DFT results

crystal & symmetry & system & method & remark & result \\
\hline
the gas-phase reaction Ge(allyl)Me3 → GeMe3 + allyl & - & - & ωB97M(2)//PBE0-D3(BJ) & not checked against measurements & bond dissociation enthalpy, ΔH_298 280.7 kJ/mol \\
non-crystalline HfOF2 & - & reaction Hf* + F* + SiBr4(g) → HfBr* + SiFBr3(g) at a top Hf atom (originally bonded to 6 F), 1.39 nm² cell & r²SCAN+rVV10 & not checked against measurements; one site of one small amorphous model & ligand uptake energy (negative = exothermic) -0.27 eV \\
tetragonal Mo2N & I4_1/amd & W diffusing interstitially & optB86b-vdW on r²SCAN geometries & not checked against measurements; the host's order may not be its lowest; the perfect host can distort, which makes this less sure; a lower, rearranged form of the interstitial may be missing; a lower path may be missing & migration barrier Em (∥ [010]) 0.74 eV; Em (3D), upper bound 0.83 eV; transition-state solution energy of W, highest saddle, vs. elemental bulk W 7.46 eV; direct interstitial hopping barrier (no intermediate substitutional configuration) 0.54 eV \\
cubic OsSi & Pm-3m & antisite disorder, long-range order parameter 0.75, where 1 is ordered and 0 random & LDA on PBEsol geometries & run without spin, though such a defect may be magnetic; the lattice partly rebuilt itself on relaxing & Fermi-level DOS per atom 0.27 states/(eV atom); per-atom energy increase over the pristine crystal 0.222 eV atom⁻¹ \\